According to DFT-PBE, TaVCN (space group Pmm2, no. 25) has a crystal density of 10.53 g/cm³, an average nearest-neighbor distance ⟨dNN⟩ of 2.158 Å, a unit cell dimension a of 2.782 Å, a unit-cell parameter b of 2.921 Å, a length of lattice vector c of 10.01 Å and a mean V-site bond distance (CN = 6) of 2.144 Å.
According to PBE+U, Ni3ZnNb2O9 (space group P3c1, no. 158) has a volume per atom of 11.1 Å3/atom.
At the DFT-PBE level, Mn3Pt3Ni2 (space group P4mm) (remark: not the ground state) shows a net magnetic moment μ of 1.55 μB per atom.
According to EAM (force field), Ti3Mo3Co7 (space group R3m) (+0.75% biaxial strain in the (11-20) plane) has a strain energy per atom of 1.328 meV atom⁻¹ and a mean in-plane stress σ∥ (positive = tensile) of 2.047 GPa.
According to DFT-PBEsol, Ba2PCl (space group R-3m, no. 166) (+0.8% uniaxial strain parallel to [11-20]) (remark: without LO-TO splitting) has a highest optical phonon frequency at Γ of 220 cm⁻¹.
At the DFT-PBEsol level, GeSi2O6 (space group C2, no. 5) (-3% [100] uniaxial strain, lateral dimensions fixed) shows an average electron effective mass of 0.52 m_0.
According to LAK, Co2Ni2SiGe3 (space group Pm) (remark: doubtful: it includes the strain energy of another functional's geometry) has an E_f of -0.06 eV atom⁻¹.
According to DFT (LDA), SnSi4C3Ge2 (space group R3m, no. 160) has a unit cell dimension a of 3.449 Å, a length of lattice vector c of 43.65 Å, a crystal density of 4.568 g/cm³, an average nearest-neighbor distance ⟨dNN⟩ of 2.014 Å, a shortest bond length from Si to its first coordination sphere of 1.859 Å and a largest Si–ligand distance in the first coordination shell of 2.324 Å.
According to WC, AlB2 (space group P6/mmm) has a density of states within about 0.2 eV of the Fermi energy of 0.126 states/eV per atom.
At the DFT-PBE level, ordered InAs0.5Sb0.5 (space group P4mm, no. 99) (space group Pmm2 prior to optimization) (remark: doubtful) shows a density of states within about 0.4 eV of the Fermi energy of 0.368 states/eV per atom.
According to DFT-PBE, Pb2TiSnO6 (space group Pmm2, no. 25) (+1% [100] uniaxial strain, lateral dimensions fixed) has an average nearest-neighbor distance ⟨dNN⟩ of 2.064 Å, a shortest bond length from Pb to its first coordination sphere of 2.511 Å and a largest Pb–ligand distance in the first coordination shell of 2.906 Å.
At the optB86b-vdW level, Si3CO8 (space group C2/m, no. 12) (pressure: 12 GPa) shows a calculated direct band gap of 3.043 eV.